{"compound": "CaYPd4Al2", "space_group": "P-6m2, #187", "system": "Ta incorporated on the Y sublattice (TaY), sublattice concentration 1/4", "method": "OFR2", "density of states within about 0.4 eV of the Fermi energy [states/eV per atom]": 0.521}
{"compound": "Au3InSbBi", "space_group": "P2_1/m, #11", "method": "LDA", "density of states within about 0.4 eV of the Fermi energy [states/eV per atom]": 0.428}
{"compound": "Y4C5", "space_group": "Pbam, #55", "system": "Zr incorporated on the Y sublattice (ZrY) (5-fold site), sublattice concentration 1/16", "method": "r2SCAN", "remark": "doubtful: the cells may differ in a second way, such as a distortion that only some of them made, so their differences needn't come from the stated change", "density of states within about 0.4 eV of the Fermi energy [states/eV per atom]": 0.289}
{"compound": "La6RuIr2Rh", "space_group": "R3, #146", "system": "neutral antisite Ru on the Ir sublattice (RuIr) (next to 6 La and 1 Ru), calculated in a cell of 30 atoms", "method": "HSE06", "density of states within about 0.4 eV of the Fermi energy [states/eV per atom]": 0.452}